* InGaZnO$_4$ (amorphous), O atom (neighbours Ga at 1.88 Å (which has 4 O), Ga at 1.91 Å (4 O), Zn at 2.05 Å (4 O), Zn at 2.23 Å (4 O); 2.73 Å from the defect) at an O vacancy holding two H (charge 0; as two H on metals; the missing O was bonded to 2 Ga and 1 Zn; nearest metals Ga at 1.9 Å, Zn at 2.1 Å, Ga at 2.5 Å, Ga at 3.1 Å and Zn at 3.4 Å): HSE06 ΔSCF on r2SCAN geometries (remark: not checked against measurements; a learned potential made the glass) O 1s core-level binding energy shift relative to the O average in the defect-free film 1.26 eV